Simulation summary

compound, case, theory, remark, "fluorine binding energy with respect to interstitial F 6.3 Å into amorphous InGaZnO₄ (positive = bound), Fermi level at the valence-band maximum of amorphous InGaZnO₄ [eV]"
O-deficient site (V_O) with added F close to the a-Al₂O₃/a-InGaZnO₄ interface, 6.4 Å into the amorphous InGaZnO4 from interface 1, r²SCAN, one site in one model; the defect moves or rebonds away from this site; a lower structure may be missing; not checked against measurements, 0.45